1. A15 Nb3Al (space group Pm-3n), (321) surface: r2SCAN surface energy per unit area 2.27 J/m^2